Calculated properties

compound & system & functional & remark & infrared intensity (per cell, field normal to the surface) [km/mol] \\
\hline
α-cristobalite SiO2(101) with 4.9 single silanols per nm² & band of the Hf-O stretch of OH bonded to Hf (the 3rd highest in wavenumber of 3 such; one mode per cell) at the reacting site after the step O-Hf(C5H5)(OH)2* + H2O → O-Hf(OH)3* + CpH (earlier: HfCp(NMe2)3 binds at O-H and loses NMe2 as HNMe2, then H2O replaces the grafted group's NMe2 with OH, releasing HNMe2 (twice)), 1.6 nm² cell & r²SCAN+rVV10 & not checked against measurements; the product may have lower forms; less sure, as it couples to atoms that were held & 2.5 \\
amorphous InGaZnO4 with 6.9 OH/nm² & band of the Ga-O stretch of OH bonded to Ga (mixed with the motion of the slab's own bonds; the higher in wavenumber of 2 such; one mode per cell) at the reacting site after the step O-H* + AlMe3 → O-AlMe2* + CH4, supercell cross-section 1.2 nm² & rev-vdW-DF2 & not checked against measurements; one small patch, and a learned potential made the glass; the product may have lower forms & 17 \\
β-Si3N4(0001) with 6.0 NH2 and 6.0 NH per nm² & band of the antisymmetric Hf-N stretch of NH2 bonded to Hf (2 modes per cell) at the reacting site after the step N-HfCl(NH2)2* + NH3 → N-Hf(NH2)3* + HCl (earlier: HfCl4 binds at N-H and loses Cl as HCl, then NH3 replaces the grafted group's Cl with NH2, releasing HCl (twice)), 1.5 nm² cell & rev-vdW-DF2 & not checked against measurements; the product may have lower forms; less sure, as it couples to atoms that were held & 0.6 \\
Si(001)-2×1 with adsorbed H on all spectator sites & band of the antisymmetric Si-H stretch of SiH3 bonded to Ge (2 modes per cell) at the reacting site after the step SiH3CH3(g) → SiH3* + CH3* (at the two atoms of one dimer (bare Si and bare Ge)), supercell cross-section 2.4 nm² & rev-vdW-DF2 & not checked against measurements; the product may have lower forms & 2.6 \\